First-principles data

Compound, Symmetry, System, Theory, Result
InSbSSe2, P3m1, +3% shear strain between [11-20] and [1-100], PET-OMAD-S+D3(BJ) (machine-learned potential), lowest optical phonon at the zone centre (negative if imaginary) 45.71 cm⁻¹
tetragonal Ag₂SeI₄, I4/m, constrained to the Ag₂TeI₄ lattice, DFT-PBEsol, lowest optical phonon at the zone centre (negative if imaginary) 35.21 cm⁻¹; mean electronic relative permittivity 7.124; long-wavelength refractive index (mean over directions) 2.669
rhombohedral ordered AlP₀.₄As₀.₂Sb₀.₄, R3m, -1% equibiaxial strain in (0001), DFT-r2SCAN, lowest optical phonon at the zone centre (negative if imaginary) 44.42 cm⁻¹
tetragonal indium vanadate, I4₁/a, constrained to the ScVO₄ lattice, r²SCAN+D3(BJ), lowest optical phonon at the zone centre (negative if imaginary) 144.7 cm⁻¹; mean electronic relative permittivity 5.368; long-wavelength refractive index (mean over directions) 2.317; birefringence (extraordinary less ordinary index) -0.121